{"formula": "CrCa2F6", "sg": "P42/mnm", "xc": "r²SCAN+SOC", "magnetic anisotropy energy density [MJ/m³]": 0.12, "magnetocrystalline anisotropy energy [meV per magnetic atom]": 0.098, "anisotropy field [T]": 0.85, "dimensionless magnetic hardness (κ)": 1.09, "upper bound on (BH)_max [kJ/m³]": 25, "net spin magnetization [T]": 0.35}
{"formula": "GaTi3O", "sg": "Cmcm", "xc": "r2SCAN meta-GGA", "imaginary dielectric function ε2 (interband only) at 0.5 eV": 53, "imaginary dielectric function ε2 (interband only) at 0.75 eV": 40, "imaginary dielectric function ε2 (interband only) at 1 eV": 29, "imaginary dielectric function ε2 (interband only) at 1.25 eV": 27, "imaginary dielectric function ε2 (interband only) at 1.5 eV": 24, "imaginary dielectric function ε2 (interband only) at 2 eV": 21}
{"formula": "BaAu2GeSe2S2", "sg": "C2", "xc": "r²SCAN+rVV10", "abs(CQ) for S [MHz]": 20.7, "highest ν_NQR(S) [MHz]": 11.7}
{"formula": "MnK2RbBr6", "sg": "P21/c", "xc": "r²SCAN+U+rVV10", "EFG Vzz (Rb) [×10²¹ V/m²]": 3.07, "Rb-site field-gradient asymmetry parameter": 0.74, "abs(CQ) for Rb [MHz]": 9.93, "highest ν_NQR(Rb) [MHz]": 5.39, "EFG Vzz (K) [×10²¹ V/m²]": 1.00, "K-site field-gradient asymmetry parameter": 0.88}
{"formula": "SrZn6", "sg": "Pnma", "xc": "r2SCAN meta-GGA", "ħω_p [eV]": 3.49, "root-mean-square Fermi velocity [×10⁵ m/s]": 5.58, "ρλ [×10⁻¹⁶ Ω m²]": 24.8, "minimum plasma frequency [eV]": 2.69, "largest intraband plasma frequency [eV]": 3.84, "best-axis ρλ [×10⁻¹⁶ Ω m²]": 20.3}
{"formula": "HfS2", "sg": "Fd-3m", "xc": "HSE06 hybrid DFT", "computed minimum vertical gap between the valence and conduction bands [eV]": 1.43, "computed electronic band gap Eg with SOC included [eV]": 1.37, "computed spin-orbit-corrected direct band-gap energy [eV]": 1.37, "observed": "HfS2 (phase not stated): band gap = 1.96 eV (single crystal, 298 K, indirect, E perpendicular to c, optical transmission)"}
{"formula": "CoY2", "sg": "Pnma", "xc": "r2SCAN meta-GGA", "ΔEf [eV per atom]": 0.04}
{"formula": "ZnAu2Ca8", "sg": "Cm", "xc": "r2SCAN meta-GGA", "average Ca Bader charge [e]": 1.11, "average Au Bader charge [e]": -3.13, "average Zn Bader charge [e]": -2.62}